InPt2Zn (Pmm2), -0.5% (010) biaxial strain by HSE06 → V/N 16 A^3/atom